Simulation summary

Calculations on Pt2YO6 (space group P-31m, no. 162) with DFT-r2SCAN yield a DOS at the Fermi level of 0.57 per eV per atom.

With DFT-r2SCAN, we obtain for CuYGeSe3 (space group Cmcm, no. 63) a closest Cu–Se contact distance of 2.45 Å, a closest Ge–Se contact distance of 2.83 Å and a closest Y–Se contact distance of 2.86 Å.

Calculations on SrAg3Ga2 (space group P6/mmm) with DFT-r2SCAN yield a heat of formation of -0.23 eV atom⁻¹.

With DFT-r2SCAN, we obtain for Ni4SrSi4 (space group P4_2/nmc, no. 137) an unscreened Drude plasma energy of 3.57 eV, a smallest principal Drude plasma energy ħω_p of 3.17 eV, a lowest plasmon excitation energy of 16.80 eV, a solar absorptance α_s (opaque) of 46 %, a fraction of daylight transmitted by a 10-nm-thick film of 24 % and a bandwidth of hyperbolic dispersion of 0.00 eV.

With DFT-r2SCAN, we obtain for Rh4RuZr5 (space group P4/mmm, no. 123) a closest Zr–Ru contact distance of 2.82 Å and a closest Zr–Rh contact distance of 2.83 Å.

Calculations on Ir5Cr3 (space group Amm2, no. 38) with DFT-r2SCAN yield a net spin moment with SOC of 1.08 μB per formula unit.

Calculations on Ir-193 Moessbauer spectrometry of Cu2IrNi3 (space group Fddd, no. 70) with DFT-r2SCAN yield an Ir isomer shift δ (vs. Ir metal) of 0.88 mm/s.

With r2SCAN+U, we obtain for TiLaSrO4 (space group Aem2, no. 39) an E above hull of 18 meV/atom and a ρ of 5.72 g/cc.